Calculated properties

the aqueous cleavage of the Si-O bond of Si(OSiH3)(CH3)2-OSiH3 (a cluster model of a low-k organosilicate) by HF, 3 further explicit waters, etchant at 1 mol/L, associative path by r2SCAN-D4/SMD//B3LYP-D4 (remark: this method missed its lab check; the change with temperature is unreliable) → log10 k (Eyring, per bond, k in s⁻¹, 80 °C, 1 M etchant) -1.0
anatase TiO2 co-doped with 1 Al substituting for Ti and 1 interstitial Li per 16 formula units, most stable arrangement identified, C2 cell fully relaxed at 0 GPa, ideal anatase axis convention with a ≤ b by r2SCAN+rVV10 (remark: this method missed its lab check) → soft-mode frequency along the a axis 215 cm^-1, soft TO mode frequency for E ∥ b 215 cm^-1, soft-mode frequency ωs in the c direction 96 cm^-1, soft-mode share of the a-axis lattice permittivity 0.18, soft-mode fraction of the ionic dielectric constant along b 0.18, Δε_soft/ε_ion along c 0.11
TiAl (space group P4/mmm), antisite disorder, long-range order parameter 0.75, where 1 is ordered and 0 random, atoms at rest, averaged over directions by PBEsol + Kubo-Greenwood (remark: not checked against measurements) → residual electrical resistivity 129 μΩ-cm
OH-terminated amorphous Al2O3 (7.2 OH nm⁻²), reaction HCOOH → O2CH* + H* (by O-H scission), in-plane cell area 1.11 nm² by ωB97M-V//r2SCAN+rVV10 (remark: not checked against measurements; one patch of a glass that a learned potential made; the slab has a lower form) → adsorbed-product state energy with respect to the isolated reactants (with annealing of the surface) -1.51 eV